Mg2ZnS3 (Imm2) / G0W0@r2SCAN (with r2SCAN's spin-orbit coupling added) / computed lowest direct energy gap at the G0W0 level including spin–orbit interaction 4.80 eV / computed direct QP gap minus fundamental QP gap (G_0W_0, SOC included) 0.00 eV
hafnium oxide HfO2 (Pmn21) / G0W0@r2SCAN (with r2SCAN's spin-orbit coupling added) / computed lowest direct energy gap at the G0W0 level including spin–orbit interaction 6.09 eV / computed direct QP gap minus fundamental QP gap (G_0W_0, SOC included) 0.26 eV